Computed values

## H2O2 oxidation of the Ge–Ge linkage of GeH(GeH3)2-GeH3 (a molecular model of germanium) in water, 3 additional explicit water molecules, 1 M etchant, single-step oxidation
ωB97M-V/SMD//B3LYP-D4 results
remark: this method missed its lab check
Gibbs energy of the transition state relative to the separated reactants (2 Ge-O bonds form, Ge-Ge breaks and O-O breaks, 25 °C): 175.2 kJ/mol

## amorphous Al2O3 with 7.2 OH per nm², band of the Al-O stretch of OH bonded to Al (mixed with the motion of the slab's own bonds; bend of OH bonded to Al; the lower in wavenumber of 2 such; one mode per cell) at the reacting site before the step O-H* + HfCl4 → O-HfCl3* + HCl, 1.1 nm² cell
DFT-PBEsol results
remark: one small patch, and a learned potential made the glass; other bonds also changed, which the equation doesn't show
mean length of the stretching bonds: 1.745 Å